Calculations on Na on Al's site in Al (Fm-3m) with DFT-r2SCAN yield a local magnetic moment on Na of 0 μB, a relaxation volume of 9.5 Å3 and a shortest Na-Al interatomic distance of 2.89 angstrom.